{"formula": "TlSrBr3", "sg": "R3c, #161", "xc": "BEEF-vdW", "maximum zone-centre vibrational frequency of the computational cell [cm^-1]": 135.3}